Calculated properties

According to r²SCAN, polar orthorhombic (Pca21) Hf0.75Zr0.25O2 with Ti on 3.12% of the cation sites (stress-free, one quasi-random Hf23Zr8TiO64 cell, lowest unconstrained path found for polarization reversal in 32 formula units) (remark: not checked against measurements) has a polarization reversal barrier of 62.3 meV per formula unit. At the r2SCAN+rVV10 level, La-doped ferroelectric orthorhombic HfO2 (Pca2_1, 12.5% of cation sites) with charge-compensating vacancies on 3.12% of the O sites and the dopants successively filling adjacent cation planes perpendicular to the a axis (Hf28La4O62 cell at zero stress, coherent polarization reversal in which polar layers become spacers and vice versa) (remark: not checked against measurements) shows a polarization reversal barrier of 80.0 meV per formula unit, an end-point energy difference of the switching path (final minus initial) at fixed dopant arrangement of 48.1 meV per formula unit and a switched charge density along c divided by two (Ps) of 43.7 μC/cm2. At the LDA level, wurtzite Al0.75Sc0.25N carrying Hf on the cation sublattice at 4.17% site occupancy and C on the anion sublattice at 4.17% site occupancy (zero stress, single Al34Sc12Hf2C2N46 SQS, homogeneous polarization switching via the nonpolar h-BN-like phase) (remark: not checked against measurements) shows a polarization reversal barrier of 67.9 meV per formula unit, an end-point energy difference of the switching path (final minus initial) at fixed dopant arrangement of 1.5 meV per formula unit and a switched charge density along c divided by two (Ps) of 108.9 μC/cm2. According to GGA-PBEsol, polar orthorhombic (Pca21) Hf0.5Zr0.5O2 with Lu on 6.25% of the cation sites and compensating vacancies on 1.56% of the O sites ((001) film at +2% biaxial strain, one quasi-random Hf15Zr15Lu2O63 cell, uniform polarization reversal with the polar and spacer layers swapping roles) (remark: not checked against measurements) has a polarization reversal barrier of 14.8 meV per formula unit, an end-point energy difference of the switching path (final minus initial) at fixed dopant arrangement of 7.5 meV per formula unit and a switched charge density along c divided by two (Ps) of 42.8 μC/cm2. According to r2SCAN+rVV10, wurtzite GaN alloyed with Zn and Si at 16.7% and 16.7% of the cation sites, respectively ((0001) film under -2% biaxial strain, one quasirandom Ga32Zn8Si8N48 supercell, lowest of the unconstrained polarization-reversal paths found, 48 f.u. reversed) (remark: not checked against measurements) has a polarization reversal barrier of 121.2 meV per formula unit. At the LDA level, polar orthorhombic ZrO2 (space group 29) with a cation-site Ti fraction of 12.5% ((111) film under 0% biaxial strain, one quasirandom Zr28Ti4O64 supercell, lowest of the unconstrained polarization-reversal paths found, 32 f.u. reversed) (remark: not checked against measurements) shows a polarization reversal barrier of 26.4 meV per formula unit. According to r²SCAN, polar orthorhombic (Pca21) HfO2 with Y on 12.5% of the cation sites and compensating vacancies on 3.12% of the O sites, with the dopants clustered on neighbouring sites (stress-free, Hf28Y4O62 cell, uniform polarization reversal with oxygen crossing the cation planes, through Pbcm) (remark: not checked against measurements) has a polarization reversal barrier of 188.7 meV per formula unit, an end-point energy difference of the switching path (final minus initial) at fixed dopant arrangement of 13.0 meV per formula unit and a switched charge density along c divided by two (Ps) of 71.4 μC/cm2. According to LDA, the polar Pca2₁ phase of Hf0.5Zr0.5O2 with 6.25 cat.% Mg and compensating vacancies on 3.12% of O sites (ε = +2% (biaxial), (111) film, Hf15Zr15Mg2O62 SQS supercell, uniform P reversal, oxygen moving across the cation planes via a Pbcm structure) (remark: not checked against measurements) has a polarization reversal barrier of 174.5 meV per formula unit, an end-point energy difference of the switching path (final minus initial) at fixed dopant arrangement of 25.8 meV per formula unit and a switched charge density along c divided by two (Ps) of 72.1 μC/cm2. At the HSE06 on r2SCAN+rVV10 geometries level, wurtzite GaN alloyed with Li and Si at 8.33% and 16.7% of the cation sites, respectively (zero pressure, single Ga36Si8Li4N48 SQS realization, lowest switching path found with all atoms free to move independently, 48 f.u.) (remark: not checked against measurements) shows a polarization reversal barrier of 116.0 meV per formula unit. At the r2SCAN+rVV10 level, the polar Pca2₁ phase of HfO2 with 6.25 cat.% Ca and compensating vacancies on 3.12% of O sites (Hf30Ca2O62 SQS (one configuration), (001) film strained biaxially by 0%, collective polarization reversal, o-t-o path) (remark: not checked against measurements; the tetragonal structure is distorted) shows a polarization reversal barrier of 60.6 meV per formula unit, an end-point energy difference of the switching path (final minus initial) at fixed dopant arrangement of 42.5 meV per formula unit and a switched charge density along c divided by two (Ps) of 44.5 μC/cm2. According to GGA-PBEsol, the polar Pca2₁ phase of HfO2 with 3.12 cat.% Sr and 3.12 cat.% Mo (cell relaxed to zero stress, single Hf30SrMoO64 SQS, all units switched together via the tetragonal structure) (remark: not checked against measurements) has a polarization reversal barrier of 54.9 meV per formula unit, an end-point energy difference of the switching path (final minus initial) at fixed dopant arrangement of -6.7 meV per formula unit and a switched charge density along c divided by two (Ps) of 53.1 μC/cm2. At the GGA-PBEsol level, wurtzite GaN alloyed with Ca and Hf at 8.33% and 8.33% of the cation sites, respectively ((0001) film under +2% biaxial strain, one quasirandom Ga40Ca4Hf4N48 supercell, lowest of the unconstrained polarization-reversal paths found, 48 f.u. reversed) (remark: not checked against measurements) shows a polarization reversal barrier of 77.3 meV per formula unit.